Computed values

According to HSE06@PBE, Li<sub>4</sub>Zn<sub>4</sub>AsP<sub>3</sub> in P-43m has a calculated VBM–CBM gap of 1.7 eV. At the DFT (PBEsol) level, a LuYOsAg(110) slab in F-43m (film 4.8 angstroms in thickness) shows a vacuum work function of 3.3 eV. At the PW91 level, a beta-gallia(100) slab (film 11.9 angstroms in thickness) (remark: doubtful: it includes the strain energy of another functional's geometry) shows a specific surface energy of 0.5 J/m^2. According to DFT (PBE), the (110) surface of InAlN2 in I-42d (8.4 Å film) has an ionization potential (IP) of 5.2 eV. At the DFT (PBE) level, LiNbO3-type lithium tantalate (remark: doubtful) shows an average electron effective mass of 1.00 mₑ. According to r2SCAN meta-GGA, the V<sub>Cs</sub><sup>0</sup> defect in caesium hexafluorosilicate (Cs<sub>2</sub>SiF<sub>6</sub>) in Fm-3m (36-atom supercell) has a total spin magnetic moment of the cell of 1 μ_B and a largest on-site spin moment of 0.046 μ_B. According to r2SCAN meta-GGA, the (0001) surface of hcp Cu in P63/mmc (6.2 Å film) has a specific surface energy of 1.6 J/m^2. In experiments on Cu (Fm-3m), the mean surface energy is 1.7 J/m² (solid-vapor). At the DFT (PBEsol) level, rhombohedral lanthanum aluminum oxide in R-3c shows a calculated max. energy gap near E<sub>F</sub> of 3.940 eV and a calculated E<sub>LUMO</sub> − E<sub>HOMO</sub> of 3.940 eV. When it is measured, the band gap is 5.6 eV (perovskite).